When Cr4AgZnTe4Se4 (Imm2) is calculated with PBEsol, the calculated VBM–CBM gap is 0.00 eV.

We ran r2SCAN+SOC on a (101)-oriented surface of La3Ag2Zn (P4/mmm, No. 123) (10.6 Å thick film) and found that its work function φ is 2.96 eV.

When Ag substituting for Pd in L12 TiPd3 (Pm-3m) (1 in 24) is calculated with r²SCAN, the lattice parameter along the a axis is 3.900 Å, the average nearest-neighbor distance at the 12-coordinate dopant site is 2.784 Å and the change in average atomic volume is 0.571 %.

We ran r²SCAN on Ni2AgIn3 (Cmmm, No. 65) and found that its electronic DOS in a window of about ±0.4 eV centered on the Fermi energy is 0.441 states/eV per atom.

We ran r²SCAN on TaMoC2 (P-3m1) and found that its lattice parameter along the a axis is 3.016 Å and its c is 5.630 Å.

When TiMn2O6 (P-31m, No. 162) is calculated with EV93 (remark: not the ground state), the total magnetic moment per atom is 0.67 μB per atom.

We ran r2SCAN+D3(BJ) on the (001) surface of GaAl2PAs2 (Immm) (5.7 Å film) and found that its electronic DOS in a window of about ±0.2 eV centered on the Fermi energy is 0.454 states/eV per atom.

We ran LDA on Pb2ZnO2Cl2 (C2/m) (remark: doubtful: it includes the strain energy of another functional's geometry) and found that its formation energy per atom is -1.45 eV/atom.